Computed values

1. Ca2Pd3Sn2 [R3m]: DFT-PBEsol intrinsic resistivity at 300 K 33.3 uOhm cm
2. Ti₆InSn [P6̄m2, no. 187], on the lattice of Ti6InGe: DFT-PBEsol intrinsic resistivity at 300 K 75.9 uOhm cm
3. TiTa₂W₃ [P4/mmm, no. 123]: DFT-PBEsol intrinsic resistivity at 300 K 11.3 uOhm cm
4. Ti₄CN [I4̄m2, no. 119]: DFT-PBEsol intrinsic resistivity at 300 K 26.3 uOhm cm